Simulation summary

trigonal TiNb2CN2 (P-3m1) was studied in MACE-MPA-0 (machine-learned potential), where its volume equals 10.6 Å³ per atom.